According to r2SCAN, NbZr3N4 (Pmmm) has a formation energy of -1.7 eV/atom. At the HSE06 level, tetragonal Nb₂MoZn (P4/mmm) ([110] axis strained by -2.25%, remaining dimensions unchanged) shows a lowest optical phonon at the zone centre (negative if imaginary) of 136.1 cm⁻¹. At the PET-OMat-S (machine-learned potential) level, Ti4ZnPd (Cmmm) shows a lowest optical phonon at the zone centre (negative if imaginary) of 94.02 cm⁻¹. At the PBEsol level, monoclinic LiAg₂Sc₃O₆ (C2/m) shows an electron effective mass of 0.70 m_e. At the PET-OMat-S+D3(BJ) (machine-learned potential) level, monoclinic Li₂ThSnSe₄ (P2/m) (-1% (001) biaxial strain) shows an energy relative to the unstrained cell of 1.218 meV/atom and a mean in-plane stress, positive in tension of -0.833 GPa. According to MACE-MPA-0 (machine-learned potential), Pb2CuAuO4 (P4/mmm) (on the lattice of Ba2CuAuO4) has a lowest optical phonon at the zone centre (negative if imaginary) of -149.2 cm⁻¹. At the WC level, L12 PtNi3 (Pm-3m) shows a magnetic moment of 0.6 μB/atom. Measurements on it find a saturation moment per atom of 0.38 μB (Cu3Au type (L1_2), ordered, annealed, ordered; extrapolated to 0 K). At the LDA level, orthorhombic CuAsSe (Pnma) shows a density of states within about 0.4 eV of the Fermi level of 0.144 states/eV per atom. According to optB88-vdW, hexagonal La₂PdCuGe₂ (P6̄m2) ([11̄00] axis strained uniaxially by +0.8%) has a calculated band gap of 0.0 eV. According to r2SCAN+D3(BJ)-ATM, orthorhombic V₃C₄ (Immm) has a density of states within about 0.2 eV of the Fermi level of 0.545 states/eV per atom. At the r2SCAN level, AuAs (P-3m1) shows a resistivity times mean free path, ρλ (along c) of 16.56 10⁻¹⁶ Ω m². According to MACE-MPA-0 (machine-learned potential), tetragonal ordered Zn₀.₈Hg₀.₂Se₀.₂Te₀.₈ (I4̄) has a lowest optical phonon at the zone centre (negative if imaginary) of 41.82 cm⁻¹. According to r2SCAN, rhombohedral NaLi₂Ag₃C₆ (R32) has a volume of 18 Å³/atom. At the SG4 level, monoclinic KRbAg₂ZrTe₄ (P2) shows a hole mass (harmonic mean over directions) of 0.588 m_e. At the HSE06 level, YScC (P2/m) (+1.6% uniaxial strain along [010]) shows a calculated band gap of 0.0 eV. At the LDA level, orthorhombic TiMoSi₂ (Pmn2₁) (remark: doubtful: the average over energy may be far from the value at the Fermi level itself, and can even change the other way) shows a density of states within about 0.2 eV of the Fermi level of 0.515 states/eV per atom. According to PBEsol, monoclinic MgV₂S₅O (Cm) (remark: doubtful: the cell and its end members may not have kept one structure) has an energy of mixing from MgV2O6 and MgV2S6 in the C2/m structure of 42.23 meV/atom. According to TM, PdIn2 (Fm-3m) has a density of states within about 0.2 eV of the Fermi level of 0.372 states/eV per atom and a mean Fermi velocity of 11.88 10⁵ m/s. According to PET-MAD-S 1.6 (machine-learned potential), tetragonal BaLa₂ZnSe₅ (I4/mcm) has a formation energy of -2.0 eV/atom. According to PBEsol, InAl4As2Sb3 (Cm) (-2% uniaxial strain along [010]) has an energy relative to the unstrained cell of 2.828 meV/atom and a uniaxial stress, positive in tension of -1.672 GPa. At the r2SCAN level, monoclinic ordered Na₀.₅Li₀.₅CaAs₀.₅P₀.₅ (Pm) (m/n superlattice, m = 2, n = 2) shows a static dielectric constant of 10. According to MACE-MPA-0 (machine-learned potential), NaZr2SbTe2 (R-3m) has an elastic constant C44 of 23.33 GPa, a Poisson's ratio (Hill average) of 0.303, a longitudinal speed of sound in a polycrystal of 3.364 km/s, a transverse speed of sound in a polycrystal of 1.787 km/s and an elastic Debye temperature of 196.8 K. According to HSE06, PtSiGe (Pmn21) has a density of states within about 0.2 eV of the Fermi level of 0.257 states/eV per atom. At the r2SCAN level, tetragonal Ti₂Co₃NiAl₆ (I4mm) (external pressure of 6 GPa) shows a change in volume of -3.468 %.